Ti₂C (space group P3̄1m) by WC => theoretical bandgap energy 0.0 eV
BaSe₂S (space group Cc) by r²SCAN (remark: doubtful: it relaxed to a cell whose proportions differ from the given one's by over 8%) => harmonic mean of the directional hole effective masses 0.805 m_0, isotropic shear modulus μ (Hill approximation) 9.27 GPa, Young's modulus (Voigt–Reuss–Hill average) 24.30 GPa, Poisson's ratio (Voigt–Reuss–Hill average) 0.311, polycrystalline P-wave velocity 2.903 km s⁻¹
ZrTaB4 (space group Immm) by r²SCAN => electron-phonon resistivity at 300 K 7 μΩ-cm
ordered Ca₀.₂₅Sr₀.₇₅S (space group P4/mmm) by DFT-LDA (remark: doubtful) => conduction-band effective mass 0.39 m_0